First-principles data

A surface Hf atom (bonded to 6 O, and to S of the adsorbate; 1.4 Å below the adsorbate-free surface's top heavy atom) beside intact adsorbed thiophene on bare (1̄11) surface of monoclinic HfO₂ (surface concentration Γ = 0.76 nm⁻²) was studied in r²SCAN ΔSCF on r²SCAN+rVV10 geometries (remark: its lab check passed, but had no case like this; its calibration, in a metal, may not carry over; less sure for a transition metal in a compound), where its core-level Hf 4f7/2 binding energy (from the vacuum level of the adsorbate-free surface, calibrated to one measured line) equals 21.66 eV.